Simulation summary

DFT (r2SCAN) predicts that the aluminum-silicon pair (Al_Y–Si_Y) in C-type yttrium oxide (net charge +1, on 6-fold Y (Y–O distance 2.28 Å) and 6-fold Y (Y–O distances 2.25 to 2.33 Å) sites) (remark: such values missed their lab check, which had only other elements) has a defect-induced change in the 3d binding energy of one yttrium atom 2.7 Å from the center of the defect (initial-state model, relative to the perfect crystal) of 0.45 eV, a defect-induced change in the 3d binding energy of one yttrium atom 3.0 Å from the center of the defect (initial-state model, relative to the perfect crystal) of 0.47 eV, a defect-induced change in the 3d binding energy of one yttrium atom 3.1 Å from the center of the defect (initial-state model, relative to the perfect crystal) of 0.46 eV, a defect-induced change in the 3d binding energy of one yttrium atom 3.6 Å from the center of the defect (initial-state model, relative to the perfect crystal) of 0.56 eV, an Y 3d binding energy shift from the defect-free crystal in the initial-state approximation, for one atom 4.6 Å from the defect centre (lower value of 2 site types at this distance) of 0.22 eV and an initial-state chemical shift of the yttrium 3d binding energy, referenced to the perfect lattice, for the atom with the higher value of 2 distinct kinds lying 4.6 Å from the centre of the defect of 0.29 eV.